Calculated properties

CoNi3Si8 (space group Pmmm), Mn substituting for Ni (site 2 of 2), 1 in 6 / PBEsol / D(E) averaged from about 0.4 eV below to about 0.4 eV above EF: 0.265 states/eV per atom
LaSi2TaO8 (space group I-4m2), (100) surface, 10.3 Å film / PBE / EA: 3.83 eV
ordered Sn₀.₀₆₂₅Ge₀.₈₁₂₅Si₀.₁₂₅ (space group P3m1, trigonal), neutral vacancy on the Sn sublattice, 64-atom cell / HSE06 (remark: doubtful: the moment doesn't fit the electron count, so bands are partly filled on this k-mesh) / calculated electronic gap between occupied and empty levels: 0.000 eV / net magnetic moment of the simulation cell (spin only): 1 μ_B / maximum local spin moment: 0.062 μ_B
AuLaSb₂ (space group P4/nmm, tetragonal) / PBEsol / D(E) averaged from about 0.2 eV below to about 0.2 eV above EF: 0.287 states/eV per atom
AsGa₂InSb₂ (112̄0) (space group P3m1, trigonal), 4.3 Å film / PBEsol / ionisation energy: 4.95 eV
GaInMgO₄ (space group R3m, rhombohedral) / SCAN / calculated widest band gap in the vicinity of the Fermi level: 2.390 eV / calculated electronic gap between occupied and empty levels: 2.390 eV
HfZrO4 (space group Pmmn), (010) surface, 5.4 Å film / PBE / EA: 2.29 eV
NSr₂ (112̄0) (space group R3̄m, rhombohedral), 7.6 Å film / r2SCAN (remark: doubtful: it includes the strain energy of another functional's geometry) / surface energy: 0.63 J m⁻²